Calculated properties

Calculations on DyPdSn (Pnma, No. 62) with PBEsol, harmonic yield a mean force constant of Sn by PBEsol of 143 N/m.